Compound	Symmetry	Theory	Result
InPF6	R-3m	r2SCAN meta-GGA	electron DOS mass mde 0.91 m_e; conduction-band effective DOS at 300 K 2.2e+19 cm⁻³; E_CB2 − E_CB1 1.74 eV; hole eff. mass 2.4 m_e; density-of-states mass md* for holes 6.3 m_e; effective DOS Nv (T = 300 K) 4e+20 cm⁻³
C12H16O4	P-1	r2SCAN+rVV10	electron DOS mass mde 3.3 m_e; conduction-band effective DOS at 300 K 1.5e+20 cm⁻³; E_CB2 − E_CB1 0.34 eV; hole eff. mass 12 m_e; density-of-states mass md* for holes 12 m_e; effective DOS Nv (T = 300 K) 9.8e+20 cm⁻³
CsRb3Te2	P-4m2	r2SCAN+rVV10	electron DOS mass mde 0.32 m_e; conduction-band effective DOS at 300 K 4.5e+18 cm⁻³; E_CB2 − E_CB1 0.69 eV; hole eff. mass 4.0 m_e; density-of-states mass md* for holes 3.8 m_e; effective DOS Nv (T = 300 K) 1.9e+20 cm⁻³
CuPO3F	P-1	r2SCAN meta-GGA	electron DOS mass mde 13 m_e; conduction-band effective DOS at 300 K 1.1e+21 cm⁻³; splitting between the lowest CB and the next like-spin CB 0.01 eV; hole eff. mass 41 m_e; density-of-states mass md* for holes 16 m_e; effective DOS Nv (T = 300 K) 1.6e+21 cm⁻³
MgHgS2	Cm	r2SCAN meta-GGA	electron DOS mass mde 0.24 m_e; conduction-band effective DOS at 300 K 3e+18 cm⁻³; E_CB2 − E_CB1 2.69 eV; hole eff. mass 1.5 m_e; density-of-states mass md* for holes 3.9 m_e; effective DOS Nv (T = 300 K) 1.9e+20 cm⁻³
ZrP2O6F2	P-3m1	r2SCAN+rVV10	electron DOS mass mde 1.8 m_e; conduction-band effective DOS at 300 K 5.8e+19 cm⁻³; E_CB2 − E_CB1 0.41 eV; hole eff. mass 2.4 m_e; density-of-states mass md* for holes 3.7 m_e; effective DOS Nv (T = 300 K) 1.8e+20 cm⁻³
Rb3BiNp2O9	P-3m1	r2SCAN meta-GGA	electron DOS mass mde 9.7 m_e; conduction-band effective DOS at 300 K 7.6e+20 cm⁻³; splitting between the lowest CB and the next like-spin CB 0.00 eV; hole eff. mass 1.9 m_e; density-of-states mass md* for holes 1.8 m_e; effective DOS Nv (T = 300 K) 5.8e+19 cm⁻³
K3Nd2YSe6	C2/m	r2SCAN+rVV10	electron DOS mass mde 1.4 m_e; conduction-band effective DOS at 300 K 4e+19 cm⁻³; E_CB2 − E_CB1 0.35 eV; hole eff. mass 0.74 m_e; density-of-states mass md* for holes 1.4 m_e; effective DOS Nv (T = 300 K) 4.1e+19 cm⁻³
Cs2KAsCl6	Fm-3m	r2SCAN+rVV10	electron DOS mass mde 1.8 m_e; conduction-band effective DOS at 300 K 6.2e+19 cm⁻³; E_CB2 − E_CB1 0.42 eV; hole eff. mass 2.9 m_e; density-of-states mass md* for holes 7.2 m_e; effective DOS Nv (T = 300 K) 4.9e+20 cm⁻³
Tutton salt Rb2Mn(SO4)2·6H2O	-	r2SCAN+U	electron DOS mass mde 0.33 m_e; conduction-band effective DOS at 300 K 4.7e+18 cm⁻³; splitting between the lowest CB and the next like-spin CB 0.84 eV; separation between the spin-up and spin-down conduction band minima 0.13 eV; density-of-states mass md* for holes 11 m_e; effective DOS Nv (T = 300 K) 9.8e+20 cm⁻³
KScS2	P63/mmc	r2SCAN meta-GGA	electron DOS mass mde 1.9 m_e; conduction-band effective DOS at 300 K 6.7e+19 cm⁻³; E_CB2 − E_CB1 0.15 eV; hole eff. mass 0.84 m_e; density-of-states mass md* for holes 2.7 m_e; effective DOS Nv (T = 300 K) 1.1e+20 cm⁻³
Hg5I2	C2/m	r2SCAN+rVV10	electron DOS mass mde 0.11 m_e; conduction-band effective DOS at 300 K 8.8e+17 cm⁻³; E_CB2 − E_CB1 0.51 eV; hole eff. mass 0.58 m_e; density-of-states mass md* for holes 2.1 m_e; effective DOS Nv (T = 300 K) 7.8e+19 cm⁻³
C7H4CdN4O3	P21/c	r2SCAN+rVV10	electron DOS mass mde 6.1 m_e; conduction-band effective DOS at 300 K 3.8e+20 cm⁻³; E_CB2 − E_CB1 0.00 eV; hole eff. mass 30 m_e; density-of-states mass md* for holes 16 m_e; effective DOS Nv (T = 300 K) 1.5e+21 cm⁻³
Sr2ZnUS5	Cmc21	r2SCAN meta-GGA	electron DOS mass mde 9.0 m_e; conduction-band effective DOS at 300 K 6.8e+20 cm⁻³; splitting between the lowest CB and the next like-spin CB 0.00 eV; hole eff. mass 1.7 m_e; density-of-states mass md* for holes 2.4 m_e; effective DOS Nv (T = 300 K) 9.5e+19 cm⁻³
Cu2MgIn2S5	Cm	r2SCAN meta-GGA	electron DOS mass mde 0.15 m_e; conduction-band effective DOS at 300 K 1.4e+18 cm⁻³; E_CB2 − E_CB1 1.47 eV; hole eff. mass 0.84 m_e; density-of-states mass md* for holes 2.1 m_e; effective DOS Nv (T = 300 K) 7.4e+19 cm⁻³
K2ZnSnO4	I-4	r2SCAN meta-GGA	electron DOS mass mde 0.40 m_e; conduction-band effective DOS at 300 K 6.3e+18 cm⁻³; E_CB2 − E_CB1 4.18 eV; hole eff. mass 2.0 m_e; density-of-states mass md* for holes 1.9 m_e; effective DOS Nv (T = 300 K) 6.8e+19 cm⁻³